As4 Pd5 Sr2 (space group Fmmm, #69) by r²SCAN -> interband imaginary permittivity ε″ at 3 eV 7.8, interband imaginary permittivity ε″ at 5 eV 6.9
Ga4 Y3 Zn7 (space group C2/m, #12) by r²SCAN -> bulk modulus B_0 86 GPa